Calculated properties

Formula & Space group & Case & Theory & Result \\
\hline
Ni2Cu3 & R-3m & +3% uniaxial strain along [0001] & EAM (force field) & energy relative to the unstrained cell 7.889 meV/atom; uniaxial stress, positive in tension 7.404 GPa \\
bismuth tellurochloride & P63mc, hexagonal & - & PET-MAD-S 1.6+D3(BJ) (machine-learned potential) & volume 32.8 Å³/atom \\